Calculated properties

Compound  Symmetry  System  Functional  Remark  Result
single Cs atom on unsupported 1H-phase MoSe2 monolayer with one substitutional O at an upper-face Se site  -  -  rev-vdW-DF2 on r2SCAN+rVV10 geometries  the same calculation in r2SCAN+rVV10 missed its lab check  binding energy (at its deepest site, against the free atom, positive if bound) 2.13 eV; energy relative to the free atom (at the transition state for passing through) 7.79 eV; energy relative to an adatom on the pristine sheet (at its deepest site) -0.66 eV; energy relative to an adatom on the pristine sheet (at the transition state for passing through) 9.26 eV
2L Al2Te3 (α-In2Se3 type, fourfold sides inward, AcBbA BcCaB)  -  site letters run upward through the stack, cations lowercase and anions uppercase  rev-vdW-DF2  not checked against measurements; sensitive to the choice of valence shells  interlayer spacing between the facing atomic planes 3.486 Å
reaction Al(CH3CH(CH2)CH3)2* → Al(CH3CH(CH2)CH3)* + CH3CH(CH2)CH3* on Al/Cu-terminated θ-CuAl2(101)  -  -  RPBE//rev-vdW-DF2  this method puts whole depositions too far uphill  reaction energy (each species adsorbed separately) -0.27 eV
surface-hydroxylated anatase TiO2(001) (4.7 OH_t/nm²)  -  surface O atom (bonded to H and 2 Ti; 1.1 Å below the adsorbate-free surface's top heavy atom) beside intact adsorbed ClF3, adsorbed at a surface density of 0.78 × 10¹⁴ per cm²  PBEsol ΔSCF on r2SCAN+rVV10 geometries  its lab check passed, but had no case like this; the real surface's full reconstruction is left out; partly dissociated, with a bond stretched by over 18%  core-level O 1s binding energy (from the vacuum level of the adsorbate-free surface, calibrated to one measured line) 537.19 eV; core-level O 1s binding-energy shift (relative to the substrate's own line) 1.51 eV
quartz (silicon(IV) oxide)  P3221  P_Si-C_O associate, spin magnetic moments of 0 and 1 μB in charge states +3 and +2, respectively  HISS  one charge is never the lowest (negative U); the pair isn't bound at some charges; an unsure charge correction; such values missed their lab check  relaxation energy (charge +3, from the geometry of charge +2) 1.98 eV; relaxation energy (charge +2, from the geometry of charge +3) 2.98 eV
InP:Tl (F-43m, [Tl] = 1.2×10²¹ cm⁻³, 6.25% of the In sublattice)  -  neutral dopant repeated periodically, cell clamped at the dopant-free r2SCAN+rVV10 lattice, SO coupling ignored  LAK on r2SCAN geometries  not checked against measurements  shift of the valence band edge on doping (aligned at the host's cores) 0.033 eV; spectral weight kept by the valence band edge 99 %; share of the valence band edge on Tl 2.0 %; shift of the conduction band edge on doping (aligned at the host's cores) -0.112 eV; spectral weight kept by the conduction band edge 96 %; share of the conduction band edge on Tl 7.4 %
Ge(100)-(2×1), with one OH and one H on each dimer, and every OH on the same side of the row  -  Hf atom (in C8H25HfN4; bonded to 4 N, and to 2 O of the surface) of reacted Hf(NMe2)4 (turned into C8H26HfN4O (with H2O from the slab, on Ge and O)), coverage 0.78 per nm²  PBEsol ΔSCF on r2SCAN+rVV10 geometries  its lab check passed, but had no case like this; its calibration, in a metal, may not carry over; other products may be lower; less sure for a transition metal in a compound  core-level Hf 4f7/2 binding energy (from the vacuum level of the adsorbate-free surface, calibrated to one measured line) 19.61 eV
splitting of adsorbed MoF6 into adsorbed MoF5 and one F adatom on the Si-terminated (112) face of tetragonal MoSi2 precovered with fluorine at an areal density of 7.3 atoms/nm²  -  A = 1.24 nm²  r2SCAN+rVV10//rev-vdW-DF2  the same calculation in rev-vdW-DF2 missed its lab check on clean surfaces' barriers; the surface itself rearranges; the layer rearranges into a higher form than its reference, and a lower one may exist; may include a further rebuilding of the surface; the saddle is mainly another motion than the bond's breaking; the clean surface's value is doubtful  energy of the transition state less that on the clean surface, both relative to the gas 1.53 eV
wurtzite ZnO alloyed with Ca at 25% of the cation sites  -  (0001) thin film, in-plane biaxial strain +3%, one Zn36Ca12O48 quasirandom supercell, homogeneous ferroelectric switching along the path through the planar h-BN-like configuration  DFT-PBEsol  the same calculation in r2SCAN+rVV10 missed its lab check; real films switch at far lower fields  intrinsic coercive field from the path's steepest slope (forward) 11.6 MV/cm; intrinsic coercive field from the path's steepest slope (backward) 11.1 MV/cm
AlSb (aluminium antimonide)  -  Fe_Al center, charge state 0, 5 unpaired spins  r2SCAN + T-matrix and Boltzmann transport  this method missed its lab check; leaves out scattering by the defect's spin or reorientation  lattice thermal conductivity at 300 K (1e17 defects/cm³) 62.7 W/(m K); lattice thermal conductivity at 300 K (1e18 defects/cm³) 62.2 W/(m K); lattice thermal conductivity at 300 K (1e19 defects/cm³) 57.3 W/(m K); lattice thermal conductivity at 300 K (1e20 defects/cm³) 36.8 W/(m K); lattice thermal conductivity at 300 K (1e21 defects/cm³) 14.3 W/(m K)
amorphous In-Ga oxide (In:Ga = 2:1)  -  O atom (bonded to 3 In; 2.85 Å from the defect) at an O vacancy (charge 0; the missing O was bonded to 2 In and 2 Ga; nearest metals In at 1.8 Å, Ga at 1.8 Å, In at 2.1 Å, Ga at 2.3 Å and Ga at 3.7 Å)  LAK on r2SCAN geometries  such values missed their lab check; a learned potential made the glass  quadrupole coupling C_Q of ¹⁷O 4.62 MHz
SrTiO3 (perovskite, 8 f.u.) with Na-for-Sr substitution (×2) and O vacancy (×1)  -  0 K clamped monodomain response, lowest-energy atomic arrangement found, zero-stress geometry in Pm, axes apc ≤ bpc ≤ cpc  DFT (LDA)  the same calculation in r2SCAN+rVV10 missed its lab check; the cell is polar, so this may be a frozen ferroelectric's response; its symmetry isn't settled; omits the quantum motion that keeps real SrTiO3 non-polar  permittivity between fields of ±1 MV/cm (along a) 176; polarization induced by 1 MV/cm (along a, in the stiffer sense) 12.75 μC/cm²; energy density stored at 1 MV/cm (along a, in the stiffer sense) 5.15 J/cm³; polarization induced by 1 MV/cm (along a, in the softer sense) 18.28 μC/cm²; energy density stored at 1 MV/cm (along a, in the softer sense) 7.38 J/cm³
formation of RhCl3(CO)2 from RhCl(CO)2 and Cl2 by gas-phase oxidative addition  -  -  ωB97M-V on a saddle from the learned potential OrbMol-v2  not checked against measurements; DFT didn't confirm this saddle  transition-state electronic energy relative to the separated reactants (singlet path) -14.2 kJ/mol
cubic BN (F-43m) with Mg at 6.25% of the B positions and a dopant density of 5.3 × 10²¹ /cm³  -  neutral dopants on a regular lattice, r2SCAN cell of the dopant-free crystal, SOC off  LAK on r2SCAN geometries  the same calculation in HSE06 missed its lab check  optical effective mass (undoped host with as many holes in rigid bands) 0.752 m_e; unscreened plasma energy (undoped host with as many holes in rigid bands) 3.12 eV
corundum (aluminum(III) oxide)  -  Cl_O-Ca_Al associate, lowest-energy structure taken separately for each charge  DD-r2SCAN  the supercell may bias an open shell's anisotropy; not checked against measurements  lowest principal value of the elastic dipole (positive if it expands the crystal) (charge +1, Fermi level at the valence band top) 30.6 eV; middle principal value of the elastic dipole (positive if it expands the crystal) (charge +1, Fermi level at the valence band top) 36.2 eV; highest principal value of the elastic dipole (positive if it expands the crystal) (charge +1, Fermi level at the valence band top) 50.2 eV
Al(Me-amd)I2* → Al(Me-amd)I* + I* on the Al/Ir-terminated IrAl(110) surface  -  Me-amd: N,N'-dimethylacetamidinate  harmonic transition-state theory on RPBE//rev-vdW-DF2  the barrier may be too low, as DFT didn't follow the whole path  log10 of the backward rate constant in s⁻¹ (300 °C, per site at unit coverages) -1.4; log10 of the reaction probability per collision from the gas (300 °C) -5.2
GaN (gallium mononitride)  -  Be_i-B_Ga associate, charge 0, C1 but nearly Cs symmetry, local vibrational mode: the 8th highest of 13, mostly of atoms other than the defect's B and Be, in a phonon gap  DFT-r2SCAN  its lab check passed, but had no case like this  harmonic wavenumber 498 cm-1
a-InZnO (In:Zn = 1:1)  -  O atom (bonded to 2 In and 2 Zn; 3.02 Å from the defect) at an O vacancy (charge +2; the missing O was bonded to 2 In and 2 Zn; nearest metals In at 2.4 Å, In at 2.7 Å, Zn at 2.7 Å, Zn at 2.7 Å and Zn at 2.7 Å)  HSE06 on r2SCAN geometries  such values missed their lab check; a learned potential made the glass  quadrupole coupling C_Q of ¹⁷O -2.28 MHz
an adatom of Nb on free-standing monolayer 2H-WSe2  -  -  DFT-HSE06  the same atoms are lower as another defect; such sites, shapes and spins missed their lab check  height of the Nb atom above the sheet's outer atomic plane (charge +1) 1.69 Å; Bader charge of the Nb atom (charge +1) 0.91 e; net spin moment (charge 0) 5 μB; distance from the Nb atom to its nearest neighbour, Se (charge 0) 2.53 Å; height of the Nb atom above the sheet's outer atomic plane (charge 0) 1.55 Å; Bader charge of the Nb atom (charge 0) 0.76 e
clean InP(001)-(2×4), heterodimer-terminated  -  reaction Bi(CH3)3(g) → Bi(CH3)2* + CH3* (dissociative adsorption; Bi(CH3)2 goes to the In atom and CH3 to the P atom) at the two atoms of one dimer (bare In and bare P), simulation cell of area 2.77 nm²  r2SCAN+rVV10  -  Bi-In distance at the transition state (a bond that the reaction forms) 2.94 Å; C-P distance at the transition state (a bond that the reaction forms) 2.75 Å; Bi-C distance at the transition state (a bond that the reaction breaks) 2.88 Å; lower bound on the transition state's imaginary frequency 368 cm-1
H-decorated V_N near the interface of h-BN on 1L MoS2  -  1.8 Å into the h-BN from interface 1  HISS  one site in one model; includes a wider rearrangement of the stack; not checked against measurements  passivation reaction energy (negative if exothermic) exchanging atoms with H2 molecules (Fermi level at mid-gap of monolayer MoS2) 0.19 eV
Al2Ti  Cmmm  antisite disorder, long-range order parameter 0.74, where 1 is ordered and 0 random, begun with parallel moments, atoms at rest, averaged over directions, two spin channels in parallel  PBEsol + Kubo-Greenwood  not checked against measurements; spin mixing could raise it; relaxed without spin  residual resistivity 144 μΩ cm
gaseous Ga(NHMe)3  -  name: tris(methylamido)gallium  binary-encounter-Bethe (BEB) theory on Hartree-Fock orbitals with an ωB97M-V threshold  this method missed its lab check  peak total electron-impact ionization cross section 18.6 Å²
the reaction Al(CH3)ClF* → Al(CH3)F* + Cl* on Al/Ru-terminated RuAl(110)  -  -  optB88-vdW//rev-vdW-DF2  this method puts whole depositions too far uphill  reaction energy (each species adsorbed separately) 0.14 eV